Computed values

cinnabar cadmium(II) telluride; HSE06 hybrid DFT (remark: doubtful: the step to a band edge, which was taken from another method's bands, may not hold here); theoretical band gap 0.9 eV [observed: CdTe (zinc blende, F-43m): band gap = 1.5 eV]
SrCaZr2O6 (space group Fm-3m); DFT (PBEsol) (remark: doubtful); hole mass (harmonic mean over directions) 1.251 m_e
trigonal WAlN₂ (space group P3m1, no. 156); PET-MAD-S 1.6 (machine-learned potential); shear modulus (Hill average) 133.1 GPa; Young's modulus (Hill average) 348.8 GPa; elastic constant C11 468.4 GPa; elastic constant C12 164.9 GPa; elastic constant C13 221.8 GPa; elastic constant C33 665.8 GPa
tetragonal MnCoPd (space group I4mm, no. 107); DFT (PBEsol); density 9.749 g/cm³; lattice constant a 2.864 Å; lattice constant c 9.148 Å; mean distance from the Mn site to its 12 nearest neighbours 2.619 Å